First-principles data

| formula | symmetry | method | result |
|---|---|---|---|
| Pd3CuNi2In6 | R-3 | PBEsol | softest optical mode frequency at q = 0 (negative if unstable) 46.65 cm^-1 |
| yttrium indium oxide Y3InO | Pm-3m | r2SCAN | average volume per atom 21.7 Å3/atom |